Calculations on monoclinic ordered Si0.5Ge2.5N4 [Pm] (+1% biaxial strain in the (001) plane) with PBE yield a volume of 13 Å³/atom.
Calculations on tetragonal PdRb2Cl4 [P4/mmm] (+0.8% biaxial strain in the (001) plane) with PBE yield an energy relative to the unstrained cell of -0.087 meV/atom and a mean in-plane stress, positive in tension of 0.167 GPa.
Calculations on tetragonal NiCu3 [I4/mmm] (-1% uniaxial strain along [100]) with r2SCAN (remark: doubtful: the average over energy may be far from the value at the Fermi level itself, and can even change the other way) yield a density of states within about 0.2 eV of the Fermi level of 0.437 states/eV per atom.
Calculations on spinel LiTi2O4 [Fd-3m] (+4.5% biaxial strain in the (001) plane, other dimensions held) with PBEsol+U yield a density of states within about 0.4 eV of the Fermi level of 0.334 states/eV per atom.